Computed values

1. Ba2Tb2Mn4O11 in Ibam, No. 72: r2SCAN+U number of electrons in occupied 2p states per O atom 5.1, mean energy of the filled oxygen 2p states measured from the valence band edge -3.13 eV
2. Ca3HfRh4 in P4/mmm, No. 123: r²SCAN lightness (L*) 78, CIELAB a* 1, b* (CIELAB color) 14, chroma (C*ab) 14